DFT results

Compound	Symmetry	System	Method	Remark	Substitution energy [eV]
Ta-Mn-Rh compound TaMn<sub>4</sub>Rh	F-43m	vanadium-on-Mn substitution, sublattice concentration 1/16	GGA-PBEsol	-	-0.03
V<sub>2</sub>O<sub>5</sub> (vanadium oxide)	P-1	Y-on-vanadium substitution (5-fold site), sublattice concentration 1/8	r2SCAN+rVV10	doubtful: it includes the strain energy of another functional's geometry	1.19
BaZn3Ga4	P4/mmm	Ge substituting for Ga, 1 in 16	r²SCAN	-	0.12
PdTeI	P42/mmc	Co substituting for Pd, 1 in 8	GGA-PBEsol	-	0.16
Fe2B	I4/mcm	Ni substituting for Fe, 1 in 16	SevenNet-0 (machine-learned potential)	-	0.37
LaTiO<sub>3</sub> (lanthanum titanium oxide)	R-3c	N-on-O substitution, sublattice concentration 1/18	SevenNet-l3i5 (machine-learned potential)	-	2.23
Pd-In compound Pd<sub>3</sub>In	Pm-3m	Lu-on-In substitution, sublattice concentration 1/8	r²SCAN	-	-1.87
Pt<sub>2</sub>Ge (platinum germanide)	I4/mmm	Al-on-Ge substitution, sublattice concentration 1/8	r2SCAN+SOC	-	-1.37